Computed values

Tl2TiCl2Br4 (space group C2/m), (001) surface, 11.7 Å film by vdW-DF2 -> EA 5.32 eV